When Pb_Al in AlInP2 (space group P3m1, no. 156) (1 in 9) is calculated with LDA (remark: doubtful), the total spin moment ms of the cell is 0.239 Bohr magnetons and the max. atomic spin moment ms is 0.037 Bohr magnetons. When a neutral S-on-Cu antisite in Li5CuO2S (space group P4/mmm) (36-atom cell) is calculated with PBE, the total spin moment ms of the cell is 1 Bohr magnetons and the max. atomic spin moment ms is 0.314 Bohr magnetons. We ran PBEsol on Pb_S^{0} (next to 3 Pb) in Zn2Pb6S3Se5 (space group Pm, no. 6) (32-atom cell) (remark: doubtful: the moment doesn't fit the electron count, so bands are partly filled on this k-mesh) and found that its total spin moment ms of the cell is 1.667 Bohr magnetons and its max. atomic spin moment ms is 0.256 Bohr magnetons. When a neutral Cl vacancy in fluorite-type SrCl2 (space group Fm-3m) (24-atom cell) is calculated with PBE+D3 (remark: doubtful), the total spin moment ms of the cell is 0.000 Bohr magnetons and the max. atomic spin moment ms is 0.000 Bohr magnetons. We ran WC on Sn substituting for P in Na4HgP2 (space group R-3m) (1 in 8) (remark: doubtful: the moment doesn't fit the electron count, so bands are partly filled on this k-mesh) and found that its total spin moment ms of the cell is 0.778 Bohr magnetons and its max. atomic spin moment ms is 0.119 Bohr magnetons. We ran PBE on Zr_Lu (site 1 of 3) in LuYO3 (space group P3m1, no. 156) (16.7% Zr) (remark: doubtful: the moment doesn't fit the electron count, so bands are partly filled on this k-mesh) and found that its total spin moment ms of the cell is 0.889 Bohr magnetons and its max. atomic spin moment ms is 0.493 Bohr magnetons. We ran PBEsol on P_Si (site 5 of 5) in Sn2GeSi5 (space group R3m, no. 160) (1 in 20) (remark: doubtful) and found that its total spin moment ms of the cell is 0.476 Bohr magnetons and its max. atomic spin moment ms is 0.018 Bohr magnetons. When Na_W^{0} in cubic sodium tungstate (56-atom cell) is calculated with PBEsol, the total spin moment ms of the cell is 5 Bohr magnetons and the max. atomic spin moment ms is 1.022 Bohr magnetons. We ran revPBE on vanadium substituting for Ti in cubic strontium titanate (space group Pm-3m, no. 221) (25% V) and found that its total spin moment ms of the cell is 1 Bohr magnetons and its max. atomic spin moment ms is 0.797 Bohr magnetons. We ran revPBE on In_Mn in MnCdS2 (space group R3m, no. 160) (14.3% In) and found that its total spin moment ms of the cell is 29.07 Bohr magnetons and its max. atomic spin moment ms is 4.492 Bohr magnetons. When C substituting for N (next to 3 Ge and 1 Si) in SnGe4SiN8 (space group C2/m) (6.25% C) is calculated with r²SCAN (remark: doubtful), the total spin moment ms of the cell is 0.942 Bohr magnetons. We ran PBEsol on Hf_Nb in high-temperature tetragonal niobium oxyphosphate (1 in 4) and found that its total spin moment ms of the cell is 0.925 Bohr magnetons and its max. atomic spin moment ms is 0.308 Bohr magnetons. We ran PBE+D3(BJ) on V_Se^{0} (site 4 of 6) in PtSnHfSe6 (space group P3m1, no. 156) (36-atom cell) (remark: doubtful: the moment doesn't fit the electron count, so bands are partly filled on this k-mesh) and found that its total spin moment ms of the cell is 1.336 Bohr magnetons and its max. atomic spin moment ms is 0.188 Bohr magnetons. When S_N (next to 4 Ga) in AlGa2N3 (space group I-4m2, no. 119) (1 in 15) is calculated with PBE (remark: doubtful: the moment doesn't fit the electron count, so bands are partly filled on this k-mesh), the total spin moment ms of the cell is 0.794 Bohr magnetons and the max. atomic spin moment ms is 0.016 Bohr magnetons. When As_S in a sheet of W2Se3S (25% As) is calculated with HSEsol (remark: doubtful), the total spin moment ms of the cell is 1 Bohr magnetons. We ran r²SCAN+rVV10 on In_Pb in massicot (lead(II) oxide) (1 in 16) and found that its total spin moment ms of the cell is 1 Bohr magnetons and its max. atomic spin moment ms is 0.085 Bohr magnetons. When V_Cd^{0} (site 5 of 5) in HgCd5Te6 (space group P3m1, no. 156) (36-atom cell) is calculated with PBE (remark: doubtful: the moment doesn't fit the electron count, so bands are partly filled on this k-mesh), the total spin moment ms of the cell is 0.836 Bohr magnetons and the max. atomic spin moment ms is 0.092 Bohr magnetons. When Si_B (site 2 of 4) in B2AlN3 (space group P3m1, no. 156) (25% Si) is calculated with PBE (remark: doubtful: the moment doesn't fit the electron count, so bands are partly filled on this k-mesh), the total spin moment ms of the cell is 0.599 Bohr magnetons and the max. atomic spin moment ms is 0.321 Bohr magnetons. When V_Hf^{0} in Hf2SrBaO6 (space group Cmmm, no. 65) (30-atom cell) is calculated with BLYP, the total spin moment ms of the cell is 4 Bohr magnetons and the max. atomic spin moment ms is 0.600 Bohr magnetons. We ran PBE+D3 on S_P (next to 3 Al and 1 P) in AlGaP2 (space group R3m, no. 160) (1 in 14) and found that its total spin moment ms of the cell is 0.994 Bohr magnetons and its max. atomic spin moment ms is 0.525 Bohr magnetons. When As substituting for O (next to 1 Ti) in Ba2ZrTiO6 (space group P4mm) (1 in 24) is calculated with PBE, the total spin moment ms of the cell is 1 Bohr magnetons and the max. atomic spin moment ms is 0.621 Bohr magnetons. When Bi_Fe^{0} in rhombohedral bismuth ferrite (space group R3c, no. 161) (30-atom cell) is calculated with PBEsol (remark: doubtful: the moment doesn't fit the electron count, so bands are partly filled on this k-mesh), the total spin moment ms of the cell is 2.331 Bohr magnetons and the max. atomic spin moment ms is 3.601 Bohr magnetons. When V_Hf^{0} (site 2 of 2) in Hf2SnSiO8 (space group Imm2, no. 44) (24-atom cell) is calculated with PBE, the total spin moment ms of the cell is 3.953 Bohr magnetons and the max. atomic spin moment ms is 0.375 Bohr magnetons. When N_O in magnesium manganite (space group I41/a, no. 88) (12.5% N) is calculated with r²SCAN (remark: not the ground state), the total spin moment ms of the cell is 15 Bohr magnetons. When Nb_Ti in titanium dioxide (space group Pnma, no. 62) (1 in 8) is calculated with PBE (remark: doubtful), the total spin moment ms of the cell is 0.032 Bohr magnetons and the max. atomic spin moment ms is 0.007 Bohr magnetons. When V_As^{0} (site 2 of 5) in Al8P3As5 (space group Pm, no. 6) (32-atom cell) is calculated with PBEsol (remark: doubtful), the total spin moment ms of the cell is 0.447 Bohr magnetons and the max. atomic spin moment ms is 0.028 Bohr magnetons. When Hg_In (site 2 of 2) in GaScIn2O6 (space group R3, no. 146) (1 in 8) is calculated with PBE, the total spin moment ms of the cell is 1 Bohr magnetons and the max. atomic spin moment ms is 0.138 Bohr magnetons. When In substituting for Cd in Mg3CdS4 (space group R3m) (under -1.5% of biaxial strain in the (111) plane, 1 in 4) is calculated with r²SCAN (remark: doubtful), the total spin moment ms of the cell is 0.926 Bohr magnetons. We ran PBEsol on Mo substituting for Ta (site 2 of 2) in LaYTa2O8 (space group C2) (1 in 8) and found that its total spin moment ms of the cell is 1 Bohr magnetons and its max. atomic spin moment ms is 0.422 Bohr magnetons. When Al_Si in SiGe3O8 (space group C2, no. 5) (1 in 4) is calculated with PBEsol, the total spin moment ms of the cell is 1 Bohr magnetons and the max. atomic spin moment ms is 0.163 Bohr magnetons. We ran HSE06 on As substituting for Se in Cd2SSe (space group P3m1) (1 in 9) (remark: doubtful) and found that its total spin moment ms of the cell is 1 Bohr magnetons. We ran LDA on Sn_Sb (site 2 of 3) in a sheet of BiSb3S3Te3 (1 in 6) (remark: doubtful) and found that its total spin moment ms of the cell is 0.000 Bohr magnetons and its max. atomic spin moment ms is 0.000 Bohr magnetons.